## BaAg2Sn3 (P6/mmm)
r2SCAN results
lattice constant a: 6.416 Å
unit cell dimension c: 4.551 Å
ρ: 7.258 g/cm^3
average nearest-neighbor distance: 3.062 Å

## AgPtCuAl5 (P4mm, no. 99), uniaxially strained by -1.5% along [001]
r2SCAN results
lattice constant a: 2.842 Å
unit cell dimension c: 14.77 Å
ρ: 6.978 g/cm^3
average nearest-neighbor distance: 2.667 Å
d_min(Pt–first shell): 2.636 Å
d_max from Pt to its first coordination shell: 2.842 Å

## CsRb2MnO4 (I-42m, no. 121), at 1 gigapascals
HSE06 results
lattice constant a: 6.681 Å
unit cell dimension c: 7.602 Å
ρ: 4.138 g/cm^3
average nearest-neighbor distance: 2.129 Å
d_min(Cs–first shell): 3.164 Å
d_max from Cs to its first coordination shell: 3.843 Å

## L12 PdCu3
r2SCAN results
lattice constant a: 3.672 Å
ρ: 9.963 g/cm^3
average nearest-neighbor distance: 2.596 Å
observed: a = 3.65 Å (L1_2)

## GaBPAs (R3m), -1.2% biaxial strain in the (0001) plane
HSE06 results
lattice constant a: 3.567 Å
unit cell dimension c: 18.00 Å
ρ: 4.682 g/cm^3
average nearest-neighbor distance: 2.084 Å
d_min(P–first shell): 1.954 Å
d_max from P to its first coordination shell: 1.954 Å

## PtNi3Si4 (Cmc21, no. 36)
r2SCAN results
lattice constant a: 6.771 Å
b lattice parameter: 11.44 Å
unit cell dimension c: 5.269 Å
ρ: 7.867 g/cm^3
average nearest-neighbor distance: 2.302 Å
d_min(Pt–first shell): 2.372 Å

## BaMgNi5P2 (P4/mmm, no. 123)
r2SCAN results
lattice constant a: 3.960 Å
unit cell dimension c: 8.886 Å
ρ: 6.163 g/cm^3
average nearest-neighbor distance: 2.380 Å
d_min(Ba–first shell): 3.423 Å
d_max from Ba to its first coordination shell: 3.460 Å

## C8H12S4 (P-1, no. 2), at 1.5 gigapascals
HSE06+D3 results
lattice constant a: 6.362 Å
b lattice parameter: 6.375 Å
unit cell dimension c: 6.841 Å
ρ: 1.619 g/cm^3
average nearest-neighbor distance: 1.246 Å
d_min(S–first shell): 1.356 Å

## VSnS2Se2 (Pm, no. 6), (100) in-plane biaxial strain of +1.5%
rev-vdW-DF2 results
lattice constant a: 5.671 Å
b lattice parameter: 3.579 Å
unit cell dimension c: 6.576 Å
ρ: 4.875 g/cm^3
average nearest-neighbor distance: 2.456 Å
d_min(Se–first shell): 2.412 Å

## FePtNi4 (Cmmm)
r2SCAN results
lattice constant a: 3.619 Å
b lattice parameter: 10.67 Å
unit cell dimension c: 3.633 Å
ρ: 11.50 g/cm^3
average nearest-neighbor distance: 2.501 Å
d_min(Ni–first shell): 2.460 Å

## Sr2AgO2I (R-3m, no. 166)
PBEsol results
lattice constant a: 4.045 Å
unit cell dimension c: 30.75 Å
ρ: 5.054 g/cm^3
average nearest-neighbor distance: 2.381 Å

## lanthanum disilicate (C2/m, no. 12)
HSE06 results
lattice constant a: 7.240 Å
b lattice parameter: 9.495 Å
unit cell dimension c: 4.787 Å
ρ: 4.585 g/cm^3
average nearest-neighbor distance: 1.770 Å
β angle of the conventional unit cell: 101.0 °
observed: La2Si2O7 (type G (pseudo-orthorhombic, P21/n), P21/c): density = 4.71 g/cm³ (powder, X-ray density)

## In5GaSb6 (P3m1, no. 156), at 8 gigapascals
r2SCAN results
lattice constant a: 4.369 Å
unit cell dimension c: 21.75 Å
ρ: 6.349 g/cm^3
average nearest-neighbor distance: 2.675 Å
d_min(Ga–first shell): 2.571 Å
d_max from Ga to its first coordination shell: 2.628 Å

## Si3GeC6 (Cm, no. 8), uniaxially strained by -1.2% along [100]
r2SCAN results
lattice constant a: 10.03 Å
b lattice parameter: 3.015 Å
unit cell dimension c: 7.393 Å
ρ: 3.885 g/cm^3
average nearest-neighbor distance: 1.718 Å
d_min(Si–first shell): 1.874 Å

## CuSn3O4 (P4mm, no. 99), (001) in-plane biaxial strain of +1%
r²SCAN+rVV10 results
lattice constant a: 3.836 Å
unit cell dimension c: 17.81 Å
ρ: 6.132 g/cm^3
average nearest-neighbor distance: 2.122 Å
d_min(Cu–first shell): 1.943 Å
d_max from Cu to its first coordination shell: 1.953 Å

## AgNi2VS4 (P-42m, no. 111), (001) in-plane biaxial strain of +2%
PBEsol results
lattice constant a: 5.363 Å
unit cell dimension c: 5.620 Å
ρ: 4.155 g/cm^3
average nearest-neighbor distance: 2.245 Å
d_min(Ni–first shell): 2.215 Å
d_max from Ni to its first coordination shell: 2.215 Å

## C4Cl3CoO4Ge (R3, no. 146)
HSE06+D3 results
lattice constant a: 10.06 Å
unit cell dimension c: 9.075 Å
ρ: 2.193 g/cm^3
average nearest-neighbor distance: 1.501 Å

## IrMn3Ag2 (Pm, no. 6), (001) in-plane biaxial strain of -2%
PBEsol results
lattice constant a: 4.534 Å
b lattice parameter: 4.431 Å
unit cell dimension c: 4.838 Å
ρ: 11.08 g/cm^3
average nearest-neighbor distance: 2.608 Å
d_min(Ir–first shell): 2.570 Å

## C3Si (Pmma, no. 51), (001) in-plane biaxial strain of +3%
HSE06 results
lattice constant a: 2.873 Å
b lattice parameter: 2.884 Å
unit cell dimension c: 8.004 Å
ρ: 3.211 g/cm^3
average nearest-neighbor distance: 1.716 Å
d_min(C–first shell): 1.672 Å

## BaPbAu2As2 (P-3m1, no. 164), (11-20) in-plane biaxial strain of -0.8%
r2SCAN results
lattice constant a: 4.470 Å
unit cell dimension c: 8.696 Å
ρ: 9.734 g/cm^3
average nearest-neighbor distance: 2.826 Å
d_min(Au–first shell): 2.595 Å
d_max from Au to its first coordination shell: 2.603 Å

## Ta5WCr4 (P4/mmm, no. 123), at 3 gigapascals
r2SCAN results
lattice constant a: 3.101 Å
unit cell dimension c: 15.51 Å
ρ: 14.43 g/cm^3
average nearest-neighbor distance: 2.674 Å
mean distance d_avg of the 8 nearest atoms from the Cr site: 2.670 Å

## KScHf2O6 (P4/mmm, no. 123), at 6 gigapascals
r2SCAN results
lattice constant a: 3.975 Å
unit cell dimension c: 8.047 Å
ρ: 7.014 g/cm^3
average nearest-neighbor distance: 2.146 Å
mean distance d_avg of the 6 nearest atoms from the Hf site: 2.016 Å

## YSc4N5 (R-3m, no. 166), uniaxially strained by -2% along [1-100]
r2SCAN results
lattice constant a: 3.201 Å
unit cell dimension c: 39.90 Å
ρ: 4.710 g/cm^3
average nearest-neighbor distance: 2.256 Å
d_min(Sc–first shell): 2.245 Å
d_max from Sc to its first coordination shell: 2.280 Å

## NbV2P (Cmcm, no. 63), (001) in-plane biaxial strain of -1%
r2SCAN results
lattice constant a: 3.268 Å
b lattice parameter: 9.133 Å
unit cell dimension c: 7.413 Å
ρ: 6.778 g/cm^3
average nearest-neighbor distance: 2.406 Å
d_min(V–first shell): 2.357 Å